DFT results

With PBE, we obtain for rhodochrosite (manganese carbonate) (+3% shear, axes [0001] and [11-20]) (remark: not the ground state) a mean distance to the nearest neighbour of 1.472 Å, a shortest distance from Mn to its first shell of neighbours of 2.180 Å and a longest distance from Mn to its first shell of neighbours of 2.241 Å. Calculations on tetragonal lead tin ruthenium oxide Pb3SnRu2O9 in P4/mmm (under biaxial strain of +1.5% in the (110) plane, other dimensions fixed) with PBEsol yield a mean distance to the nearest neighbour of 2.153 Å, a shortest distance from Ru to its first shell of neighbours of 1.954 Å and a longest distance from Ru to its first shell of neighbours of 2.008 Å. With PBEsol, we obtain for rhombohedral Au-In-Sn compound Au2In3Sn in R3m (uniaxial ε_[1-100] = +1.5%, ε_⊥ = 0) a mean distance to the nearest neighbour of 2.842 Å, a shortest distance from In to its first shell of neighbours of 2.827 Å and a longest distance from In to its first shell of neighbours of 2.894 Å. With PBE, we obtain for tetragonal Sc2O2Te in I4/mmm (uniaxial ε_[001] = +2%, ε_⊥ = 0) a mean distance to the nearest neighbour of 2.352 Å, a shortest distance from Sc to its first shell of neighbours of 2.109 Å and a longest distance from Sc to its first shell of neighbours of 2.109 Å. Calculations on a two-dimensional structure of lead selenite (PbSeO3) (biaxial strain ε_∥ = -0.75%) with PBEsol yield a mean distance to the nearest neighbour of 1.830 Å, a height between the outermost atoms of 2.682 Å, a shortest distance from Se to its first shell of neighbours of 1.678 Å and a longest distance from Se to its first shell of neighbours of 1.744 Å. With PBE, we obtain for a two-dimensional structure of Zr3SSe5 (lattice fixed to that of Pt3SSe5) a mean distance to the nearest neighbour of 2.641 Å, a height between the outermost atoms of 3.261 Å and a mean distance from the Zr site to its 6 nearest neighbours of 2.668 Å. With PBE, we obtain for a two-dimensional structure of SnZrS2Se2 a mean distance to the nearest neighbour of 2.600 Å, a height between the outermost atoms of 3.208 Å, a lattice constant a of 3.734 Å, a lattice constant b of 6.640 Å and a mean distance from the Sn site to its 6 nearest neighbours of 2.687 Å. With PBEsol, we obtain for Nb3CO2 in P-3m1 (on the lattice of Nb3CN2) a mean distance to the nearest neighbour of 2.171 Å and a mean distance from the O site to its 6 nearest neighbours of 2.245 Å. Calculations on rhombohedral aluminum hafnium zirconium carbide Al4HfZrC5 in R3m (under biaxial strain of +3% in the (0001) plane, other dimensions fixed) with r²SCAN yield a mean distance to the nearest neighbour of 2.119 Å, a shortest distance from Zr to its first shell of neighbours of 2.406 Å and a longest distance from Zr to its first shell of neighbours of 2.416 Å. Calculations on monoclinic zirconia (under biaxial strain of +3% in the (001) plane, other dimensions fixed) with PBE yield a mean distance to the nearest neighbour of 2.115 Å, a shortest distance from Zr to its first shell of neighbours of 2.087 Å and a longest distance from Zr to its first shell of neighbours of 2.445 Å. Calculations on Sr2AlNbO6 in P4/mmm (on the lattice of Sr2ScNbO6) with PBEsol yield a mean distance to the nearest neighbour of 2.136 Å and a mean distance from the Al site to its 6 nearest neighbours of 2.026 Å. With PBE+D3(BJ), we obtain for tetragonal SnOS in P4/nmm (lattice fixed to that of MoOS) a mean distance to the nearest neighbour of 2.298 Å and a mean distance from the Sn site to its 4 nearest neighbours of 2.127 Å. With PBEsol, we obtain for rhombohedral Co-Pd-Mn compound Co2Pd2Mn in R3m (under biaxial strain of +2.4% in the (0001) plane, other dimensions fixed) a mean distance to the nearest neighbour of 2.527 Å, a shortest distance from Co to its first shell of neighbours of 2.420 Å and a longest distance from Co to its first shell of neighbours of 2.732 Å. Calculations on rhombohedral Mg2PBr in R3m (under biaxial strain of -3% in the (11-20) plane, other dimensions fixed) with PBE yield a mean distance to the nearest neighbour of 2.479 Å, a shortest distance from Mg to its first shell of neighbours of 2.375 Å and a longest distance from Mg to its first shell of neighbours of 2.452 Å. With PBE, we obtain for rhombohedral zirconium oxide Zr3O in R-3c (uniaxial ε_[0001] = +1.5%, ε_⊥ = 0) a mean distance to the nearest neighbour of 2.284 Å, a shortest distance from Zr to its first shell of neighbours of 2.284 Å and a longest distance from Zr to its first shell of neighbours of 2.284 Å. With r²SCAN, we obtain for NbAu in P4/nmm (on the lattice of NbW) a mean distance to the nearest neighbour of 2.781 Å and a mean distance from the Au site to its first shell of neighbours of 2.922 Å. Calculations on YPt2CdP in P4/nmm (on the lattice of YPt2InP) with PBEsol yield a mean distance to the nearest neighbour of 2.638 Å and a mean distance from the Cd site to its 5 nearest neighbours of 2.647 Å. Calculations on rhombohedral lanthanum iron aluminum oxide La2FeAlO6 in R-3 (under biaxial strain of +1.5% in the (0001) plane, other dimensions fixed) with PBE (remark: not the ground state) yield a mean distance to the nearest neighbour of 2.057 Å, a shortest distance from Al to its first shell of neighbours of 1.946 Å and a longest distance from Al to its first shell of neighbours of 1.946 Å. Calculations on ε-Ag3Sn in Pmmn (+2.25% uniaxial strain along [100], other dimensions held) with PBE yield a mean distance to the nearest neighbour of 2.980 Å, a shortest distance from Ag to its first shell of neighbours of 2.972 Å and a longest distance from Ag to its first shell of neighbours of 3.076 Å. With PBE, we obtain for a sheet of CuCl2 (+1% biaxial strain in its plane) a mean distance to the nearest neighbour of 2.288 Å, a height between the outermost atoms of 2.718 Å, a shortest distance from Cu to its first shell of neighbours of 2.288 Å and a longest distance from Cu to its first shell of neighbours of 2.288 Å. Calculations on Hf2SSe3 in P3m1 (+2.4% uniaxial strain along [11-20], other dimensions held) with PBE+D3(BJ) yield a mean distance to the nearest neighbour of 2.621 Å, a shortest distance from Se to its first shell of neighbours of 2.659 Å and a longest distance from Se to its first shell of neighbours of 2.693 Å. Calculations on trigonal SnSeS in P-3m1 (lattice fixed to that of MoSeS) with PBE+D3(BJ) yield a mean distance to the nearest neighbour of 2.661 Å and a mean distance from the Sn site to its 6 nearest neighbours of 2.678 Å. Calculations on In2SbBi in P4mm (+2.4% biaxial strain in the (110) plane, other dimensions held) with PBE+D3(BJ) yield a mean distance to the nearest neighbour of 3.095 Å, a shortest distance from In to its first shell of neighbours of 3.081 Å and a longest distance from In to its first shell of neighbours of 3.928 Å. With PBE, we obtain for cubic vanadium oxide V4O in Pm-3m (lattice fixed to that of V4N) a mean distance to the nearest neighbour of 2.132 Å and a mean distance from the O site to its 6 nearest neighbours of 1.969 Å.